* orthorhombic Si2Ti (Fddd, #70), self-supporting film (orientation (001), thickness 2.98 nm), axes chosen so that a < b < c, 14-atomic-layer slab, ordered hydrogen overlayer on the upper surface, coverage 5.1 atoms nm⁻², 300 K, current in the [1-10] direction: PBEsol on rescaled r²SCAN geometries (remark: not checked against measurements) Sharvin conductance per width GSh/W at a Fermi-level offset of -0.2 eV 19.8 G₀/nm, Sharvin conductance per width GSh/W at a Fermi-level offset of -0.1 eV 18.6 G₀/nm, Sharvin conductance per width GSh/W at a Fermi-level offset of +0.1 eV 16.8 G₀/nm, Sharvin conductance per width GSh/W at a Fermi-level offset of +0.2 eV 17.3 G₀/nm
* bixbyite In2O3 (Ia-3, #206), Cr substitutional on In, charge +2, spin 1/2, on the In site with 6 O at a mean 2.19 Å, about C2 symmetry, nucleus: In with 6 O at 2.10 to 2.47 Å, 3.46 Å from the atom with the most spin, mean of 2 alike: HSE06 (remark: the isotropic part lacks core polarization) A(¹¹⁵In) principal value (smallest in magnitude) 36.8 MHz, principal ¹¹⁵In hyperfine coupling constant of intermediate magnitude 37.6 MHz, largest-magnitude principal component of the indium-115 hyperfine interaction 40.5 MHz
* hexagonal GaN, defect pair of a Fe substitutional on Ga and F in an interstitial position, M_tot = 4 μ_B at q = 0, M_tot = 5 μ_B at q = -1: r2SCAN (remark: the same atoms are lower as another defect; such energies were too low in their lab check) vertical luminescence energy for conduction-band electron capture, initial defect charge 0 0.74 eV, E_opt (vertical), electron photoionization to the conduction band from charge -1 1.95 eV, vertical optical emission energy, defect to valence band, charge -1 before capture 0.41 eV, Franck-Condon photoionization energy for hole release from charge 0 1.62 eV
* AlHCl* → AlCl* + H* on the Al-terminated NiAl(100) surface: r²SCAN+rVV10//rev-vdW-DF2 (remark: the same calculation in rev-vdW-DF2 missed its lab check) activation barrier relative to the adsorbed reactant 0.46 eV
* 4H-CSi, defect pair of an As substitutional on Si and a S substitutional on C, 4H polytype, charge +1, C3v symmetry, atom: the defect's S, with 3 Si and 1 As as neighbours: RPBE at r²SCAN's lattice largest wavenumber from the one-atom partial Hessian (rest of the lattice frozen) 415 cm-1
* gaseous Ag(Me-amd), name: (N,N'-dimethylacetamidinato)silver: binary-encounter-Bethe (BEB) theory on G0W0 levels//ωB97X-D3(BJ) (remark: not checked against measurements) total electron-impact ionization cross section Q_ion(8 eV) 0.236 Å², total electron-impact ionization cross section Q_ion(10 eV) 0.993 Å², total electron-impact ionization cross section Q_ion(12 eV) 2.09 Å², total electron-impact ionization cross section Q_ion(15 eV) 4.64 Å², total electron-impact ionization cross section Q_ion(20 eV) 9.68 Å², total electron-impact ionization cross section Q_ion(30 eV) 16.6 Å²
* cubic Co (Fm-3m, #225), substitutional Ti-Ti pair on Co sites, 108-site cell, d = 3.44 Å (sites 3.51 Å apart), 4 host neighbours in common, FM-aligned moments: RPBE on rescaled r²SCAN geometries (remark: the same calculation in r2SCAN missed its lab check on indium's pairs in Cu and Ag) binding energy (positive for attraction) 0.064 eV
* tetragonal Al2Cu (I4/mcm, #140), substitutional-interstitial Mn-C pair (Mn on the Cu site), θ-phase, 96 lattice sites per supercell, pair distance 2.15 Å, sharing 2 host neighbours, C sitting next to 4 Al atoms: r2SCAN nearest C–Al separation 1.95 Å